Crystal  Symmetry  Functional  Computed lowest direct band-gap energy E_dir [eV]
Zr3GeO8  I-42m  HSE12  6.497